[r²SCAN] ordered Sn₂ZnS₁.₅Se₁.₅ (space group C2/m, #12), pressurized to 6 GPa: density of states within about 0.4 eV of the Fermi energy = 0.136 states/eV per atom
[LDA] AgCo₂Nb (space group Fm3̄m, #225): density of states within about 0.4 eV of the Fermi energy = 0.773 states/eV per atom
[GGA-PBEsol] Ni₈Pt₂Co (space group C2/m, #12), (010) biaxial strain, ε = +0.5%: density of states within about 0.4 eV of the Fermi energy = 1.383 states/eV per atom, spin polarization P close to the Fermi level = -57.88 %, largest single-site spin moment (m_max) = 1.885 μB, elastic strain energy = 0.495 meV/atom, mean in-plane stress σ_∥ (positive = tensile) = 1.299 GPa
[GGA-PBEsol] Al₃RuNi (space group I4mm, #107): density of states within about 0.4 eV of the Fermi energy = 0.292 states/eV per atom, configurational energy (Cmmm ordering taken as zero) = -44.09 meV/atom
[r²SCAN] ordered FeSn₁.₂₅Si₀.₇₅ (space group C2, #5) (remark: doubtful: the average over energy may be far from the value at the Fermi level itself, and can even change the other way): density of states within about 0.4 eV of the Fermi energy = 0.275 states/eV per atom
[MS-B86bl] CaIn5O8 (space group F-43m): density of states within about 0.4 eV of the Fermi energy = 0.085 states/eV per atom
[r²SCAN] BaAlAsPO8 (space group P3m1), +3.6% shear strain between [1-100] and [0001]: density of states within about 0.4 eV of the Fermi energy = 0.521 states/eV per atom, elastic strain energy = 1.753 meV/atom, σ_shear = 1.131 GPa
[GGA-PBEsol] HgSn₄PbSe₆ (space group P2/m, #10), +3% (010) biaxial strain, out-of-plane dimension fixed: density of states within about 0.4 eV of the Fermi energy = 0.252 states/eV per atom, elastic strain energy = 15.90 meV/atom, mean in-plane stress σ_∥ (positive = tensile) = 3.023 GPa
[r²SCAN] Ni₁₂Hf₂Si₇ (space group P3̄, #147): density of states within about 0.4 eV of the Fermi energy = 0.472 states/eV per atom
[HSE06] W₁₈O₄₉ (space group P2/m, #10), (001) biaxial strain, ε = +0.75% (remark: doubtful: the cell isn't fully relaxed): density of states within about 0.4 eV of the Fermi energy = 0.160 states/eV per atom, elastic strain energy = 2.295 meV/atom, mean in-plane stress σ_∥ (positive = tensile) = 3.814 GPa
[GGA-PBEsol] AlGa₅N₃As₃ (space group P3m1, #156), (0001) biaxial strain, ε = +2.4%: density of states within about 0.4 eV of the Fermi energy = 0.116 states/eV per atom, elastic strain energy = 10.78 meV/atom, mean in-plane stress σ_∥ (positive = tensile) = 4.329 GPa
[mBEEF] BiAg₅O₅ (space group C2/m, #12): density of states within about 0.4 eV of the Fermi energy = 0.325 states/eV per atom